Calculated properties

EV93 predicts that tetragonal AgAl3Co3Cu (P4mm, no. 99) has a net spin moment of 0.50 μ_B/atom. SevenNet-l3i5 (machine-learned potential) predicts that P substituting for Se in Be2SeTe (I-42d) (1 in 16) has an energy of substitution of 1.00 eV. rev-vdW-DF2 predicts that a neutral Hg interstitial in monoclinic Hg3S4Te4Zn5 (Pm, no. 6) (32-atom cell, from the pure elements) (remark: doubtful: it includes the strain energy of another functional's geometry) has a ΔE_f of 1.90 eV. PBEsol predicts that KHg4BiAs2 (P4mm) (remark: doubtful) has a lattice constant c of 7.779 angstrom. r²SCAN gives a neutral B interstitial in La3W2N6 (I4/mmm) (33-atom cell) a maximum atomic displacement in the host lattice of 1.528 angstrom. LDA predicts that orthorhombic Hg3STe2(100) (Cmc21, no. 36) (20.0 Å film) has an ionization energy of 5.19 eV. PBEsol gives a neutral Sn monovacancy in trigonal Ge5Se5SnTe (P3m1, no. 156) (48-atom cell) a mean radial displacement of the defect's first coordination shell (positive outward) of -0.020 angstrom and a maximum atomic displacement in the host lattice of 0.373 angstrom. HSE06 predicts that an In atom occupying a Zn lattice site (site 2 of 2) in monoclinic Cd2S5Zn3 (C2, no. 5) (1 in 9) has a computed widest band gap in the vicinity of the Fermi level of 2.314 eV and a computed HOMO-LUMO gap of 0.000 eV. r²SCAN gives neutral antisite Cd on the Hg sublattice (site 2 of 2) in monoclinic Cd2Hg2Te7Zn3 (Cm, no. 8) (42-atom cell, from the pure elements) a ΔE_f of -0.75 eV. r²SCAN predicts that a neutral In-on-Au antisite (5-fold site) in Ca2Au3InAl4 (P-4m2) (30-atom cell) has a mean radial displacement of the defect's first coordination shell (positive outward) of 0.116 angstrom and a maximum atomic displacement in the host lattice of 0.274 angstrom. Experiment gives undoped As2GeZn (I-42d) a band gap of 1.15 eV. HSE06 predicts that a Cl atom occupying an As lattice site in chalcopyrite As2GeZn (1 in 16) has a computed widest band gap in the vicinity of the Fermi level of 0.283 eV and a computed HOMO-LUMO gap of 0.000 eV. PET-MAD-S 1.6 (machine-learned potential) predicts that Sc substituting for Ir in Ba2IrO4 (I4/mmm) (1 in 5) has an energy of substitution of -8.43 eV. PET-MAD-S 1.6 (machine-learned potential) predicts that a Pb atom occupying an Al lattice site in orthorhombic AlRh5 (Cmmm, no. 65) (1 in 6) has an energy of substitution of 2.56 eV. v2-sregTM gives Mg substituting for Ca in CaZn (P63/mmc) (6.25% Mg) a mean density of states in a window of roughly ±0.4 eV centred on E_F of 0.724 states/eV per atom. LDA gives monoclinic BeHg5Te6(010) (Cm, no. 8) (20.2 Å film) (remark: doubtful: it includes the strain energy of another functional's geometry) a surface energy γ of 0.30 J/m2. r²SCAN gives neutral antisite Ga on the Eu sublattice in tetragonal EuGa4 (I4/mmm, no. 139) (25-atom cell, Ga-rich) a ΔE_f of 0.72 eV. PBEsol predicts that Mg3Ge2 (P4/mbm) has a heat of formation of -0.18 eV/atom. r²SCAN+D3(BJ)-ATM gives cubic CaGeLi2(110) (Fm-3m, no. 225) (9.3 Å film) a surface energy γ of 0.92 J/m2. PBEsol+DMFT gives tetragonal N4Ti3Zr (I4/mmm, no. 139) a maximum dynamically screened moment of a d shell in the paramagnetic state of 0.118 μB, a largest instantaneous d-shell moment m_inst of 1.442 μB and a quasiparticle mass enhancement factor m*/m_b of 1.196. WC gives Fe substituting for Pt in Pt2NiCu3 (C2/m) (1 in 12) a highest spin magnetic moment among all atomic sites of 3.045 μB. vdW-DF2 gives Sb substituting for Bi in Sc4BiAs2 (P21/m) (1 in 4) (remark: doubtful: it includes the strain energy of another functional's geometry) an energy of substitution of -0.47 eV. PET-MAD-S 1.6 (machine-learned potential) predicts that tetragonal P5Ti4 (I4/m, no. 87) has a volume per atom of 16.6 A^3/atom. LDA predicts that C substituting for O (4-fold site) in bridgmanite (MgSiO3) (Pnma) (1 in 24) has a total magnetization of the cell of 1.999 μB and a highest spin magnetic moment among all atomic sites of 0.767 μB. PBEsol gives neutral antisite Pd on the Ta sublattice in tetragonal Pd9TaZn2 (P4/mmm, no. 123) (48-atom cell, from the pure elements) a ΔE_f of 2.53 eV. HSE06 gives orthorhombic AlGa3InP5(100) (Imm2, no. 44) (7.8 Å film) an electron affinity of 4.00 eV. PBEsol+DMFT predicts that cubic FeRu2Ta(110) (Fm-3m, no. 225) (8.6 Å film) has a computed energy gap of 0.00 eV. PBEsol predicts that a neutral Zr interstitial in monoclinic AlSn2Zr5 (C2/c, no. 15) (32-atom cell) has a mean density of states in a window of roughly ±0.4 eV centred on E_F of 0.826 states/eV per atom. PBEsol gives orthorhombic Co6FeNi2(001) (Immm, no. 71) (10.5 Å film) a computed energy gap of 0.00 eV. r²SCAN gives an I atom occupying a Te lattice site (site 2 of 4) in trigonal Mo3NbSe4Te4 (P3m1, no. 156) (25% I) (remark: doubtful: the average over energy may be far from the value at the Fermi level itself, and can even change the other way) a mean density of states in a window of roughly ±0.4 eV centred on E_F of 0.195 states/eV per atom. PBEsol predicts that tetragonal Au2InMg3(101) (P4/mmm, no. 123) (9.4 Å film) has a workfunction of 3.94 eV. PBEsol predicts that the (11-20) surface of ZrNiSi (P63mc) (8.0 Å film) has a surface energy γ of 2.50 J/m2. PBEsol gives trigonal BiLa3S2(11-20) (P-3m1, no. 164) (8.6 Å film) a workfunction of 2.94 eV.